| crystal | space group | case | method | mean distance to the nearest neighbour [Å] | shortest distance from P to its first shell of neighbours [Å] | longest distance from P to its first shell of neighbours [Å] |
|---|---|---|---|---|---|---|
| monoclinic ordered InP₀.₆Sb₀.₄ | Cm, no. 8 | +3.6% (001) biaxial strain, out-of-plane dimension fixed | PBEsol | 2.656 | 2.582 | 2.672 |